Within HSE, Cs2KSb in F-43m is found to have a calculated bandgap of 1.42 eV.
Bi4PdPt in P4/mmm was studied in r2SCAN+rVV10, where its calculated bandgap equals 0.00 eV.
Within r²SCAN, Cs2PbSe2 in C2/c is found to have a calculated bandgap of 1.96 eV.
Cl3LiPb in R3c was studied in r2SCAN+rVV10, where its calculated bandgap equals 4.31 eV.
barium aluminum niobate (Ba2AlNbO6) in R-3m was studied in HSE, where its calculated bandgap equals 4.22 eV.
Within r²SCAN, Ba2Br6Zn in R-3 is found to have a calculated bandgap of 4.10 eV.
Within HSE, CuO2Tl in Cmcm is found to have a calculated bandgap of 1.54 eV.
BaIrP2Rh in I-4m2 was studied in r²SCAN, where its calculated bandgap equals 0.00 eV.
AgS2Y in I41/amd was studied in HSE, where its calculated bandgap equals 1.67 eV.
In experiments on PbI2 (P-3m1), the band gap is 2.55 eV. Within HSE, 6H-lead diiodide is found to have a calculated bandgap of 2.94 eV.
Within HSE, AgKO4Sc2 in P-3m1 is found to have a calculated bandgap of 4.26 eV.
Within r²SCAN, InSc in P4/mmm is found to have a calculated bandgap of 0.00 eV.
Within G0W0 with spin-orbit coupling, Br2I2Ta in Immm is found to have a calculated bandgap of 1.99 eV.
Within DD-RSH-CAM with spin-orbit coupling, Na4P2Sr in R-3m is found to have a calculated bandgap of 1.79 eV.
HLuS in P63/mmc was studied in HSE, where its calculated bandgap equals 2.83 eV.
platinum(II) sulfate (PtSO4) in C2/c was studied in HSE, where its calculated bandgap equals 3.66 eV.
Within G0W0 with spin-orbit coupling, Br2ClRb in Pnma is found to have a calculated bandgap of 4.69 eV.
Within r2SCAN+rVV10, BeCl4Ra in C2/m is found to have a calculated bandgap of 5.75 eV.
Measurements on SnO (P4/nmm) find a band gap of 0.7 eV (indirect, approximate). Within HSE, α-stannous oxide in P4/nmm is found to have a calculated bandgap of 0.27 eV.
AuNaTe in P21/m was studied in HSE06 with spin-orbit coupling, where its calculated bandgap equals 2.04 eV.
Within HSE, RbLiHg2Sb2 in P-3m1 is found to have a calculated bandgap of 0.00 eV.
Within HSE, TeSe2 in C2 is found to have a calculated bandgap of 0.78 eV.
NiTe3TiTl in P21/m was studied in r2SCAN+rVV10, where its calculated bandgap equals 0.00 eV.
Within rev-vdW-DF2, BaGaSi in P-6m2 is found to have a calculated bandgap of 0.00 eV.
Within HSE, CuKO in Pnma is found to have a calculated bandgap of 2.64 eV.
Within HSE, Ca4Cl5N in C2/m is found to have a calculated bandgap of 3.88 eV.
MgTe2Zn in F-43m was studied in HSE, where its calculated bandgap equals 2.28 eV.
Within r²SCAN, Cs2F6LiTl in C2/m is found to have a calculated bandgap of 3.84 eV.
FeOs3 in P63/mmc was studied in r²SCAN, where its calculated bandgap equals 0.00 eV.
Within HSE, Na5LuW4O16 in C2/m is found to have a calculated bandgap of 6.42 eV.
Br2FRb in P4/mmm was studied in HSE, where its calculated bandgap equals 2.81 eV.
AlCs2H5 in I4mm was studied in r²SCAN, where its calculated bandgap equals 2.22 eV.